At the r²SCAN level, In replacing Hg (InHg) in Cd1 Hg1 Se4 Zn2 (space group Pmm2) (substituted fraction x = 1/4) shows an a-axis lattice constant of 4.178 Å, a unit-cell parameter b of 8.339 Å, a c-axis lattice parameter of 5.994 Å, a ⟨d⟩ from the doped site to its 4 NNs of 2.640 Å and a volume change per atom of 1.270 %.
At the LDA level, Cu2 Zn1 Zr2 (space group P4/mbm) shows a DOS near EF (about ±0.4 eV) of 0.934 states/eV per atom.
According to BEEF-vdW, a neutral O interstitial in SrIn5 (space group P6/mmm) (36-atom cell) (remark: doubtful) has a DOS near EF (about ±0.4 eV) of 0.497 states/eV per atom.
According to HSE06, Be1 S2 Zn1(100) surface (space group Pna2₁) (film 9.3 angstroms in thickness) has a valence band maximum below the vacuum level of 6.87 eV.